First-principles data

CCSD(T)//ωB97X-D3(BJ) gives gas-phase negative ion formation via e⁻ + La(SiH3)Cl2 → La(SiH3)Cl + Cl⁻ (remark: not checked against measurements) a thermochemical onset at 0 K of 1.76 eV.

r²SCAN-D4//ωB97X-D3(BJ) gives the gas-phase ion-pair formation e⁻ + La(OMe) → La⁺ + OCH3⁻ + e⁻ (remark: not checked against measurements; an atom's spin-orbit lowering may be too small) a thermochemical onset at 0 K of 8.81 eV.